First-principles data

Crystal  Space group  Method  Remark  Maximum zone-center phonon frequency (no LO-TO splitting) [1/cm]
CaPbTe2  P4/mmm, tetragonal  PET-MAD-S 1.6 (machine-learned potential)  without LO-TO splitting  146
FeCo2Al  P4/mmm  MACE-MPA-0 (machine-learned potential)  without LO-TO splitting  347